## α-cristobalite SiO₂(101) slab bearing 4.9 single silanols (≡Si-OH) per square nanometer of surface, band of the O-H stretch of hydrogen-bonded OH bonded to Si (the lower in wavenumber of 2 such; one mode per cell) at the reacting site after the step Si-O-H* + HfCl4 → Si-O-HfCl3* + HCl (earlier: SiCl4 binds at O-H and loses Cl as HCl, then H2O replaces the grafted group's Cl with OH, releasing HCl (three times)), 1.6 nm² cell
PBEsol results
remark: not checked against measurements; the product may have lower forms; rough, from few k-points
in-plane infrared intensity I_x + I_y per cell: 1500 km/mol